When ML NbOI2 (NbOI2 structure) (at +2% biaxial strain, in a form with no polar shift, on the polar form's lattice) is calculated with GGA-PBEsol (remark: not checked against measurements), the energy relative to the polar phase is 58.85 meV per 8-atom cell.
When monolayer NbOCl2 (NbOI2 type) (in a form with the cell's two metals shifted opposite ways, on the polar form's lattice) is calculated with r²SCAN (remark: not checked against measurements), the energy relative to the polar phase is 10.32 meV per 8-atom cell.
When monolayer NbOBr2 (NbOI2 type) (at +4% strain along the halogen-bridged axis with the other axis held, in a form with no polar shift, on the polar form's lattice) is calculated with LDA (remark: not checked against measurements; it has no polar well), the energy relative to the polar phase is 0.0 meV per 8-atom cell.